DFT results

According to B2GP-PLYP-D3(BJ)//ωB97X-D3(BJ), gaseous Hf(OH) (name: hydroxohafnium) (remark: not checked against measurements; not a one-electron transition, so may not be a spectrum's first strong band; more diffuse functions might bind the anion more; the ion is at best metastable) has an anion vertical detachment energy of -0.03 eV.
According to r2SCAN-D4//ωB97X-D3(BJ), gaseous CoCl2(NHMe2) (name: dichloro(dimethylamine)cobalt) (remark: not checked against measurements; an electronic state is unsure) has a VDE of the anion (dissociated into weakly bound fragments) of 2.90 eV.
According to r2SCAN-D4//ωB97X-D3(BJ), gaseous ZrF(NH2) (name: amidofluorozirconium) (remark: not checked against measurements) has an anion vertical detachment energy of 0.60 eV.
At the ωB97M-V//ωB97X-D3(BJ) level, gaseous VO2Cl (name: chlorodioxovanadium) (remark: not checked against measurements; unsure, as CCSD(T) disagrees; the double hybrid and the other functionals disagree) shows an anion vertical detachment energy of 3.52 eV.
According to r2SCAN-D4//ωB97X-D3(BJ), gaseous RhCp(CO) (name: carbonyl(cyclopentadienyl)rhodium) (remark: not checked against measurements) has an anion vertical detachment energy of 1.78 eV.
According to CCSD(T)//ωB97X-D3(BJ), gaseous benzotriazole (remark: not checked against measurements; more diffuse functions might bind the anion more; the ion is at best metastable) has an anion vertical detachment energy of -0.10 eV.
According to PBE0-D3(BJ)//ωB97X-D3(BJ), gaseous CHF2CF2CH2F (name: 1,1,2,2,3-pentafluoropropane) (remark: not checked against measurements; not a one-electron transition, so may not be a spectrum's first strong band; the ion is at best metastable) has a VDE of the anion (dissociated into weakly bound fragments) of 4.66 eV.
At the B2GP-PLYP-D3(BJ)//ωB97X-D3(BJ) level, gaseous Ni(PMe3) (name: (trimethylphosphine)nickel) (remark: not checked against measurements) shows a VDE of the anion (dissociated into weakly bound fragments) of 1.46 eV.
According to PBE0-D3(BJ)//ωB97X-D3(BJ), gaseous VO2Br (name: bromodioxovanadium) (remark: not checked against measurements; the double hybrid and the other functionals disagree) has an anion vertical detachment energy of 3.44 eV.
According to PBE0-D3(BJ)//ωB97X-D3(BJ), gaseous Zn(OH)(dmap) (name: (1-dimethylamino-2-propoxo)(hydroxo)zinc) (remark: not checked against measurements; the ion is at best metastable) has an anion vertical detachment energy of 1.05 eV.
According to PBE0-D3(BJ)//ωB97X-D3(BJ), gaseous SnMe3(OCH2CF3) (name: trimethyl(2,2,2-trifluoroethoxo)tin) (remark: not checked against measurements; the ion is at best metastable) has an anion vertical detachment energy of 1.80 eV.
At the ωB97M-V//ωB97X-D3(BJ) level, gaseous CHBr3 (name: tribromomethane) (remark: not checked against measurements; spin-contaminated) shows an anion vertical detachment energy of 2.81 eV.
At the PBE0-D3(BJ)//ωB97X-D3(BJ) level, gaseous ClCN (name: cyanogen chloride) (remark: not checked against measurements) shows an anion vertical detachment energy of 3.99 eV.
According to r2SCAN-D4//ωB97X-D3(BJ), gaseous CF3OCF=CF2 (name: perfluoro(methyl vinyl ether)) (remark: not checked against measurements) has an anion vertical detachment energy of 2.14 eV.
At the B2GP-PLYP-D3(BJ)//ωB97X-D3(BJ) level, gaseous PhOMe (name: anisole) (remark: not checked against measurements; spin-contaminated; the ion is at best metastable) shows a VDE of the anion (dissociated into weakly bound fragments) of 2.63 eV.
At the B2GP-PLYP-D3(BJ)//ωB97X-D3(BJ) level, gaseous RhCl2Br (name: bromodichlororhodium) (remark: not checked against measurements; a ground state's spin is unsure; not a one-electron transition, so may not be a spectrum's first strong band) shows an anion vertical detachment energy of 4.58 eV.